We ran GGA-PBE on NaYAgIn (P4mm) (remark: doubtful) and found that its mean carrier speed at the Fermi energy is 3.494 10⁵ m/s.